First-principles data

compound	space group	case	method	energy difference ΔE with respect to the unstrained lattice [meV/atom]	⟨σ_∥⟩ (tension positive) [GPa]
BaCaIn2Al2Te8	P422	under biaxial strain of -1% in the (001) plane	PET-MAD-S 1.6 (machine-learned potential)	1.154	-0.527